First-principles data

Compound & Symmetry & Case & Method & Remark & Result \\
\hline
the gas-phase dissociative ionization e⁻ + Si(tBu)Cl2 → Si(tBu)Cl + Cl⁺ + 2 e⁻ & - & - & CCSD(T)//ωB97X-D3(BJ) & not checked against measurements & thermochemical threshold energy at 0 K 16.28 eV \\
the reaction CH3CHCH2* → CH2CHCH2* + H* on Ru(0001) & - & - & harmonic transition-state theory on RPBE//rev-vdW-DF2 & - & log10 of the forward rate constant in s⁻¹ (200 °C) 9.0; log10 of the forward rate constant in s⁻¹ (300 °C) 9.8; log10 of the forward rate constant in s⁻¹ (400 °C) 10.3; log10 of the backward rate constant in s⁻¹ (300 °C, per site at unit coverages) 8.0; log10 of the reaction probability per collision from the gas (300 °C) -4.6 \\
amorphous 2:1:1 indium-gallium-zinc oxide & - & O atom (bonded to 3 In at 2.09 to 2.15 Å), defect-free, quenched sample 5 & r2SCAN & such values missed their lab check; a learned potential made the glass & quadrupole coupling C_Q of ¹⁷O 4.42 MHz; field-gradient asymmetry η 0.21 \\
α-Al2O3 & R-3c & - & r2SCAN & - & distance from O to Al (the 2 nearest Al) 1.85 Å; stretching force constant between O and Al (the 2 nearest Al) 6.7 eV/Å²; distance from O to Al (the 3rd to 4th nearest Al) 1.97 Å; stretching force constant between O and Al (the 3rd to 4th nearest Al) 1.5 eV/Å² \\
nitrided SiO2 on the polar faces of 4H-SiC & - & Si atom (bonded to 1 H at 1.46 Å and 3 O at 1.61 to 1.64 Å; bonded to the added H; 5.1 Å into the amorphous SiO2 from the interface at the Si face (0001) of 4H-SiC) at interstitial H (charge -1; 5.3 Å into the amorphous SiO2 from the interface at the Si face (0001) of 4H-SiC) in a stack & HSE06 ΔSCF & atoms' shifts narrowly missed their lab check; one small model of the interface; atoms move off their sites; the frozen core made Si's shifts 12% too large in test molecules & core-level Si 2p binding-energy shift (relative to the same atom without the defect) -1.62 eV \\
In-Zn-O in the amorphous phase (In:Zn at. ratio 1:5) & - & O atom (bonded to 1 In and 3 Zn; 3.75 Å from the defect) at interstitial H (charge -1; as a hydroxyl; nearest metals Zn at 2.3 Å, Zn at 2.3 Å, Zn at 2.6 Å, Zn at 2.7 Å and Zn at 2.9 Å) & r2SCAN & such values missed their lab check; a learned potential made the glass; it may ionize in a larger cell; metals trap two of the electrons, and in HSE06 such forms are almost never as stable as charge +1 & quadrupole coupling C_Q of ¹⁷O -2.00 MHz; field-gradient asymmetry η 0.30 \\
cuprite (Cu₂O) & - & zinc interstitial (Znᵢ) & r2SCAN with HSE06 band edges & a lower state may be missing; spin-orbit coupling matters here, and is left out & transition level above valence band (+1/0) 1.04 eV; transition level below conduction band (+1/0) 1.00 eV \\
Ge:ZrO₂, tetragonal P42/nmc, 12.5% cation-site substitution, dopants ordered into adjacent cation planes in turn perpendicular to the polar-phase c axis & - & stress-free, Zr28Ge4O64 cell & LDA & not checked against measurements & shortest edge of the pseudocubic cell 4.979 Å; middle edge of the pseudocubic cell 5.037 Å; longest edge of the pseudocubic cell 5.100 Å \\
cubic GaAs & - & defect pair of arsenic-site carbon and a hydrogen interstitial (C(As)–Hᵢ), charge 0, atom: C with 1 H at 1.11 Å and 3 Ga at 2.03 to 2.04 Å, part of the defect & r2SCAN & - & Bader charge of C (ground state) -0.90 e \\
OH adsorbate on TiN(111) capped with a saturated NH layer in place of the next N layer & - & coverage 1.08 per nm², intact & RPBE & an idealized termination; a bond of the surface opens & shortest bond from adsorbate O to surface Ti 1.85 Å \\
clean C54-TiSi₂(001) & - & S atom (bonded to 2 H, and to Ti of the surface) of intact adsorbed H2S, coverage 0.64 per nm² & RPBE ΔSCF on r2SCAN+rVV10 geometries & not checked against measurements; the thin slab distorts; the surface is metastable, as it has a lower form; at best metastable, as a reacted form is lower & core-level S 2p3/2 binding-energy shift (relative to S bonded to 2 H in gaseous H2S, after adding the adsorbate-free surface's work function) -2.31 eV \\
amorphous In-Ga-Zn oxide (In:Ga:Zn = 5:1:6) & - & O vacancy holding one H (charge 0; as H on metal; the missing O was bonded to 2 In and 2 Zn; nearest metals Zn at 1.9 Å, Zn at 2.1 Å, In at 2.1 Å, In at 2.3 Å and In at 3.7 Å) & HSE06 & not checked against measurements; a learned potential made the glass & energy relative to the mean of the two neighbouring charge states (positive if this form is never stable) 1.33 eV \\
diamond cubic Si & Fd3̄m, #227 & defect pair of a carbon interstitial and an oxygen interstitial (Cᵢ–Oᵢ), charge 0, Cs symmetry, local vibrational mode: the highest of 5 & r2SCAN & - & share of the mode's kinetic energy (on the defect's C) 0.85; share of the mode's kinetic energy (on a Si 1.78 Å from the defect's C, the higher in share of 2 such) 0.07; share of the mode's kinetic energy (on a Si 1.76 Å from the defect's C) 0.03; share of the mode's kinetic energy (on a Si 1.78 Å from the defect's C, the lower in share of 2 such) 0.03; angle of the motion from a ⟨111⟩ direction (for the defect's C) 15 degrees \\
ordered In₀.₇₅Al₀.₂₅As & P4̄3m, #215 & molybdenum interstitial (Moᵢ), an ordered alloy & r2SCAN+rVV10 & this charge state isn't settled & distance from the Mo atom to its nearest neighbour, As (charge +1) 2.66 Å \\
wurtzite AlN & P6₃mc, #186 & nitrogen-site carbon (CN), neutral, 1 unpaired electron, 1e20 defects/cm³, 300 K, relaxation-time approximation & HSE06 (partly with r2SCAN force constants) + T-matrix and Boltzmann transport & the same calculation in r2SCAN missed its lab check; leaves out scattering by the defect's spin or reorientation; from a small supercell, whose images affect the defect strongly & phonon frequency (below which 50% of the heat is carried) 5.4 THz; phonon mean free path (below which 50% of the heat is carried) 100 nm \\
CoSi₂ & Fm3̄m, #225 & fluorite-type structure, in compression along [111], other stresses relaxed & r2SCAN & past the first instability in r2SCAN & true compressive stress (at 8% compressive strain) 26.6 GPa; true compressive stress (at 10% compressive strain) 34.6 GPa; true compressive stress (at 12% compressive strain) 42.9 GPa; true compressive stress (at 14% compressive strain) 53.7 GPa; true compressive stress (at 16% compressive strain) 64.1 GPa; true compressive stress (at 18% compressive strain) 71.2 GPa \\
intermediate of the gas-phase ligand exchange Al(CH3CH(CH3)O)(CH3)2 + BH3 → AlH(CH3CH(CH3)O)(CH3) + BH2CH3 & - & singlet, with both the old and the new bonds & r2SCAN-D4//ωB97X-D3(BJ) & not checked against measurements & enthalpy at 298 K relative to the separated reactants -139.5 kJ/mol \\
Ga-Zn-O in the amorphous phase (Ga:Zn at. ratio 1:5) & - & O atom (bonded to 4 Zn at 1.95 to 2.00 Å), defect-free, quenched sample 2 & r2SCAN with semicore states & such values missed their lab check; a learned potential made the glass; the sign means little, as η is near 1 & quadrupole coupling C_Q of ¹⁷O -1.78 MHz \\
cyclo[CH(SiH₂)CHCHCHCH]* → cyclo[CH(SiH)CHCHCHCH]* + H* on δ-Ni₂Si(100) with Ni termination, lattice axes ordered b < a < c & - & - & RPBE//rev-vdW-DF2 & - & activation barrier from the adsorbed reactant 0.21 eV \\
polar orthorhombic (Pca21) Hf0.5Zr0.5O2 with Sc on 6.25% of the cation sites and compensating vacancies on 1.56% of the O sites & - & clamped to the polar phase's (001) plane at 0% biaxial strain, in its own lowest orientation, one quasi-random Hf15Zr15Sc2O63 cell & r2SCAN+rVV10 & - & effective coordination number of O 3.4; mean bond length of O 2.134 Å \\
solid Ga(hfac)3 & - & molecular crystal, space group P21/c, 4 formula units per primitive cell, hypothetical packing copied from the Cr analogue & r2SCAN-D4//rev-vdW-DF2 & the same calculation in rev-vdW-DF2 missed its lab check on differences between like compounds; melting and decomposition are ignored; this method overstates metal-organics' vapor pressures, on average over tenfold; a very soft mode may overstate the entropy and pressure & log10 of the vapor pressure in Pa (0 °C) -1.7; log10 of the vapor pressure in Pa (25 °C) 0.3; log10 of the vapor pressure in Pa (50 °C) 1.9; log10 of the vapor pressure in Pa (100 °C) 4.6; sublimation temperature at a vapor pressure of 1 Torr 326 K \\
a parallel bilayer of PtSe2 on ZrS2 sliding from AbC AbC to AbC BcA stacking & - & sites lettered from the bottom, anions in capitals, strained to a common lattice & LDA & not checked against measurements & peak interlayer shear stress (out of AbC AbC stacking) 734 MPa \\
self-trapped holes (a peroxide at charge +2) in amorphous In-Ga-Zn oxide (In:Ga:Zn = 2:1:3) & - & on atoms within a few Å of an O site at the top of the valence band, originally bonded to Zn at 1.89 Å, Zn at 1.92 Å, Zn at 1.96 Å, In at 2.11 Å & HSE06 (relaxed in HSE06) & a learned potential made the glass; not checked against measurements, and a related check on crystals missed; one site in one model & effective correlation energy U -1.05 eV \\
non-crystalline InGaZnO₄ carrying 6.9 OH per nm² of surface & - & C atom (bonded to O and 2 C, and to O of the surface) of intact adsorbed hexafluoroacetylacetone (enol), coverage 0.86 per nm² & HSE06 ΔSCF on r2SCAN+rVV10 geometries & not checked against measurements; one small patch, and a learned potential made the glass; the surface is metastable, as it has a lower form; at best metastable, as a reacted form is lower; a bond of the surface opens & core-level C 1s binding-energy shift (relative to C bonded to O and 2 C in gaseous Hhfac, 1.23, 1.43 and 1.54 Å from its heavy neighbours) -0.99 eV \\